Computed values

## CF$_3$C(O)$_2$CHC(O)CFO adsorbed on the Cu(111) surface
rev-vdW-DF2 results
shortest O–Cu bond length between adsorbate and surface: 1.99 Å
r$_{max}$(O–C), adsorbate-internal bonds: 1.42 Å
r$_{max}$(C–F), adsorbate-internal bonds: 1.36 Å
longest carbon-carbon bond length in the adsorbate: 1.56 Å